Simulation summary

| formula | symmetry | method | V/N [Å³ per atom] |
|---|---|---|---|
| MnSi2 | Fddd | r2SCAN | 11.6 |